DFT results

Crystal & Symmetry & System & Functional & E_strained − E_unstrained [meV per atom] & Mean in-plane stress σ∥ (positive = tensile) [GPa] \\
\hline
Pb2HfTiO6 & P4mm & ε_biax = +2% in the (001) plane & PET-OMat-S (machine-learned potential) & 7.137 & 4.210 \\